DFT results

alpha-Al<sub>2</sub>O<sub>3</sub> in R-3c, No. 167, N incorporated on the O sublattice by r²SCAN with HSE06 band edges (remark: this method missed its lab check on levels) → zero phonon line (electron capture at charge 0) 4.96 eV, relaxation energy (electron capture at charge 0) 1.37 eV, mean phonon energy (electron capture at charge 0) 82 meV, lower bound on the Huang Rhys factor (electron capture at charge 0) 16.8, classical barrier to nonradiative capture (electron capture at charge 0) 2.34 eV, emission width at 300 K (electron capture at charge 0) 0.82 eV
2H-Se<sub>2</sub>W in P6<sub>3</sub>/mmc, No. 194, C incorporated on the Se sublattice by r²SCAN+rVV10 with HSE06 band edges → zero phonon line (hole capture at charge -1) 0.81 eV, relaxation energy (hole capture at charge -1) 0.05 eV, emission width at 300 K (hole capture at charge -1) 0.12 eV